[HSE06] tetragonal Hf2RhAu3(110) (space group P4mm, no. 99), t_film = 9.8 Å (remark: doubtful: it includes the strain energy of another functional's geometry): surface energy = 1.46 J/m²
[MACE-MPA-0 (machine-learned potential)] tetragonal RhPtNi2(100) (space group I-4m2, no. 119), t_film = 7.3 Å: surface energy = 2.09 J/m²
[HSE06] Ge4Si5C3 (space group P3m1), neutral Si vacancy (site 4 of 5), 48-atom cell, from the pure elements (remark: doubtful: it includes the strain energy of another functional's geometry): formation energy E_f = -0.63 eV
[GGA-PBEsol] tetragonal zircon BiVO4, bromine on the oxygen site, sublattice concentration 1/24: net spin magnetic moment per cell = 1 μ_B, highest spin moment of any atom = 0.599 μ_B
[r2SCAN+rVV10] Nb4AlC3 (space group P63/mmc), Co substituting for Al, 25% Co: near-Fermi-level density of states (DOS, window half-width ≈ 0.4 eV) = 0.370 states/eV per atom, spin polarisation in the vicinity of the Fermi level = -5.13 %, net spin magnetic moment per cell = 1.29 μ_B, highest spin moment of any atom = 1.556 μ_B
[HISS] tetragonal Sc2S (space group P4/nmm, no. 129), neutral vacant scandium site (5-fold site), supercell of 24 atoms: near-Fermi-level density of states (DOS, window half-width ≈ 0.4 eV) = 0.473 states/eV per atom
[HSE06] orthorhombic CdZn4S3Te2(100) (space group Imm2, no. 44), t_film = 8.1 Å: electron affinity χ = 3.46 eV
[GGA-PBEsol] Y2BiTe (space group R-3m), (11-20) surface, 4.4 Å film (remark: doubtful): near-Fermi-level density of states (DOS, window half-width ≈ 0.2 eV) = 0.722 states/eV per atom
[r²SCAN] Fe2Pt, (001)-oriented film, roughly 11 Å in thickness, outermost Fe sites occupied by Co: computed energy gap = 0.00 eV
[HSE06] MgCdS2 (space group P-4m2), Cu substituting for Mg, 1 in 8: computed largest gap near E_F = 1.453 eV, computed energy of the lowest unoccupied state relative to the highest occupied state = 1.383 eV, net spin magnetic moment per cell = 1 μ_B, highest spin moment of any atom = 0.573 μ_B
[GGA-PBEsol] tetragonal SrZnBi2 (space group I4/mmm, no. 139), neutral interstitial carbon atom, supercell size: 32 atoms, reference: pure elements (remark: doubtful: it relaxed to a cell whose proportions differ from the given one's by over 8%): formation energy E_f = 4.32 eV
[LDA] FeNi4, (100)-oriented film, ≈7-Å-thick layer, film plane {211} in the underlying cubic frame: near-Fermi-level density of states (DOS, window half-width ≈ 0.2 eV) = 1.417 states/eV per atom, spin polarisation in the vicinity of the Fermi level = -75.05 %, highest spin moment of any atom = 2.670 μ_B
[r²SCAN] orthorhombic BaAg5Zn2(010) (space group Immm, no. 71), t_film = 3.8 Å: electron work function = 3.88 eV
[TPSS] rock salt RaO(110), t_film = 22.1 Å: computed energy gap = 1.30 eV
[SevenNet-0 (machine-learned potential)] tetragonal Cs2SbOF5(100) (space group I4mm, no. 107), t_film = 9.5 Å: surface energy = 0.12 J/m²
[HISS] orthorhombic HfZr2N (space group Immm, no. 71), neutral vacant nitrogen site, supercell of 36 atoms: near-Fermi-level density of states (DOS, window half-width ≈ 0.4 eV) = 0.418 states/eV per atom
[r²SCAN] trigonal SrCa2P2 (space group P-3m1, no. 164): average volume per atom = 28.7 Å^3/atom
[HSE06] orthorhombic MnAl2 (space group Fddd, no. 70): computed energy gap = 0.00 eV
[HSE06] tetragonal SrPdAl3(100) (space group I4mm, no. 107), t_film = 6.5 Å (remark: doubtful): near-Fermi-level density of states (DOS, window half-width ≈ 0.2 eV) = 0.376 states/eV per atom
[PET-MAD-S 1.6 (machine-learned potential)] chalcopyrite ZnGeAs2 (space group I-42d, no. 122): Hill-averaged shear modulus G_H = 38.98 GPa, VRH Young's modulus = 97.41 GPa, elastic tensor component C11 = 99.76 GPa, elastic tensor component C12 = 46.61 GPa, elastic tensor component C13 = 47.77 GPa, elastic tensor component C33 = 99.46 GPa
[r²SCAN] Mg6InGa5 (space group C2/m), (010) surface, 19.3 Å film: surface energy = 0.75 J/m²
[SevenNet-0 (machine-learned potential)] trigonal K5NaP2 (space group P3m1, no. 156) (remark: doubtful: the cell is unstable against strain in DFT): B_0 = 16 GPa
[r²SCAN] orthorhombic RhCoCuAl3(010) (space group Amm2, no. 38), t_film = 10.4 Å: surface energy = 1.66 J/m²
[HSE03] cubic SrMgLaIn(110) (space group F-43m, no. 216), t_film = 8.4 Å: electron work function = 3.29 eV